According to GGA-PBEsol, Sc4InGeC2 [P-6m2] has a DOS near EF (about ±0.4 eV) of 0.452 states/eV per atom.
At the PET-OMat-S (machine-learned potential) level, Au8Ag [I4/mmm] shows an E_f of -0.03 eV/atom.
According to DFT-LDA, CaFeIrP2 [I-4m2] has a DOS near EF (about ±0.4 eV) of 0.491 states/eV per atom.
According to r²SCAN, UMnO4 [Imma] has a largest on-site spin moment of 4.381 μ_B.
At the HSE12 level, a (110) slab of Zr3Fe2Rh (approximately 9 Å thick, {110} in cubic notation, with nickel replacing the outermost iron) shows a computed bandgap energy of 0.00 eV.
At the PET-OMat-S (machine-learned potential) level, MgHf2Pt4Zn [R-3m] shows an E_f of -0.94 eV/atom.
At the HSE level, Ba2SrS3 [Immm] shows a computed direct gap Eg,dir of 3.358 eV.
At the r²SCAN level, a (0001)-oriented surface of Ta [P63/mmc] (13.7 Å thick film) shows a workfunction of 3.24 eV. In experiments on Ta (phase not stated), the work function is 4.1 eV (average of many determinations).
According to SCAN, Sc3BiS6 [P21/m] has a computed bandgap energy of 1.87 eV.
According to HSE, Ti2CuAl3 [R-3m] has a DOS near EF (about ±0.4 eV) of 0.612 states/eV per atom.
At the rVV10 level, In2SiS3 [P-1] shows an effective mass of electrons of 0.42 m_0.
At the DFT-LDA level, Fe2S3N [Pm] (remark: doubtful: it includes the strain energy of another functional's geometry) shows an E_f of -0.53 eV/atom.
At the r²SCAN level, a neutral P_Ni center in YNiP [P63/mmc] (36-atom host supercell) shows a DOS near EF (about ±0.4 eV) of 0.467 states/eV per atom.
At the AM05 level, orthorhombic BaVS3 shows a DOS near EF (about ±0.2 eV) of 0.607 states/eV per atom, an electron spin polarization in an energy window around EF of 76.85 % and a largest on-site spin moment of 0.492 μ_B.
At the r²SCAN level, ZnCd5B2P2O14 [P1] shows an effective mass of electrons of 0.42 m_0.
According to HISS, a (10-10)-oriented surface of CaPd2NiGa4 [R-3m] (4.8 Å thick film) has a computed bandgap energy of 0.00 eV.
According to PBEsol+DMFT, a (11-20)-oriented surface of CoNi3 [R-3m] (3.7 Å thick film) has a largest paramagnetic-state d-shell local moment at long times of 1.601 μ_B, a largest instantaneous d-shell magnetic moment of 1.884 μ_B and a quasi-particle mass in units of the bare band mass of 3.886.
According to HSE, CuGaSeTe [I212121] has a bulk elastic modulus of 57 GPa.
At the HSE level, a (110)-oriented surface of RbK2P [Fm-3m] (14.0 Å thick film) shows a computed bandgap energy of 0.76 eV.
According to DFT-LDA, a 2D sheet of PtS2 [R-3m] (2-layer stack) has an effective mass of electrons of 0.53 m_0.
According to r²SCAN, a Sb_Pb center in Pb2Sn3HgTe6 [P-1] (substitution level 1/6) (remark: doubtful: the cells may differ in a second way, such as a distortion that only some of them made, so their differences needn't come from the stated change) has a DOS near EF (about ±0.4 eV) of 0.226 states/eV per atom.
According to GGA-PBEsol, the (101) surface of Ir2NiO6 [P42/mnm] (8.0 Å film) has a computed bandgap energy of 0.00 eV.
At the PBEsol+DMFT level, CoAl6 [P-1] shows a computed bandgap energy of 0.00 eV.
At the GGA-PBEsol level, a neutral V_Fe center in Cu2FeSnS4 [P-42m] (32-atom host supercell) shows a DOS near EF (about ±0.4 eV) of 0.474 states/eV per atom, an electron spin polarization in an energy window around EF of -13.96 %, a total spin magnetic moment of the cell of 4.538 μ_B and a largest on-site spin moment of 3.143 μ_B.